[r2SCAN meta-GGA] titanium tantalum nitride (TiTaN2) in P6_3/mmc, (10-12) facet: work function φ = 3.8 eV
[r2SCAN meta-GGA] W-Ru-Os compound WRu2Os in Cmcm, (001) facet: work function φ = 4.8 eV
[r2SCAN+rVV10] YAlGeTe in P-3m1, (0001) facet: work function φ = 5.7 eV
[r2SCAN meta-GGA] Mg-Cu-Zn compound Mg2CuZn3 in R-3m, (01-15) facet: work function φ = 4.1 eV
[DFT (PBEsol)] tungsten beryllium boride (W4BeB4) in Cmcm, (111) facet: work function φ = 4.8 eV
[r2SCAN meta-GGA] Mg-Co-Ga compound MgCoGa2 in Pnma, (011) facet, no spin: work function φ = 3.8 eV
[r2SCAN meta-GGA] scandium ruthenium carbide (Sc3RuC4) in Immm, (112) facet: work function φ = 3.5 eV
[r2SCAN meta-GGA] Ru2PtGa3 in Cmmm, (151) surface: work function φ = 4.8 eV
[r2SCAN meta-GGA] W-Ru compound WRu3 in P6_3/mmc, (10-13) facet: work function φ = 4.5 eV
[r2SCAN meta-GGA] Ti9O2N8 in R-3m, (0001) facet: work function φ = 5.5 eV
[r2SCAN meta-GGA] scandium oxide (Sc3O4) in Cmcm, (130) facet: work function φ = 2.4 eV
[r2SCAN meta-GGA] WCo2Zn in Fm-3m, (211) surface: work function φ = 4.4 eV
[r2SCAN meta-GGA] nickel aluminum silicide (Ni3Al2Si3) in R-3m, (10-11) facet, no spin: work function φ = 4.9 eV
[r2SCAN meta-GGA] perovskite NdNiO3 in Pnma, (100) facet: work function φ = 5.8 eV
[r2SCAN+rVV10] Cu4Zr3Te6 in C2/m, (001) surface: work function φ = 4.3 eV
[r2SCAN meta-GGA] Ca2ScO3 in Immm, (001) surface: work function φ = 3.4 eV
[r2SCAN+rVV10] RbTe3 in Cmcm, (100) surface: work function φ = 3.9 eV
[r2SCAN+rVV10] molybdenum boride (MoB4) in P-3m1, (01-13) facet: work function φ = 5.8 eV
[r2SCAN meta-GGA] hafnium titanium silicide (HfTi2Si6) in Cmcm, (132) facet: work function φ = 4.3 eV
[r2SCAN+rVV10] GeSiTe3 in P-31m, (0001) facet: work function φ = 5.1 eV
[r2SCAN meta-GGA] D03 Ta3W, (111) facet: work function φ = 3.9 eV
[r2SCAN meta-GGA] RbHfTi2N4 in P21/m, (001) surface: work function φ = 2.5 eV
[r2SCAN meta-GGA] Mn-Co-Sn compound Mn2CoSn3 in Cmmm, (001) facet: work function φ = 4.6 eV
[r2SCAN meta-GGA] copper vanadium oxide (Cu2VO4) in I4_1/amd, (001) facet: work function φ = 5.8 eV
[r2SCAN meta-GGA] NbMoO4 in I41md, (100) surface: work function φ = 5.2 eV
[r2SCAN meta-GGA] cobalt copper germanide (CoCu4Ge) in P2_1/m, (001) facet: work function φ = 4.5 eV
[r2SCAN meta-GGA] thorium technetium boride (ThTc3B2) in P6/mmm, (30-31) facet: work function φ = 3.9 eV
[r2SCAN meta-GGA] D019 WCo3 in P63/mmc, (10-11) surface: work function φ = 4.7 eV
[r2SCAN+rVV10] ThNi3 in R-3m, (0001) surface, no spin: work function φ = 3.3 eV
[r2SCAN meta-GGA] MgPt2Al in Fm-3m, (221) surface: work function φ = 4.2 eV
[r2SCAN meta-GGA] TaNbReIn in P4/nmm, (001) surface: work function φ = 3.8 eV
[r2SCAN meta-GGA] V-Mn-Co compound VMnCo2 in Fm-3m, (110) facet: work function φ = 4.7 eV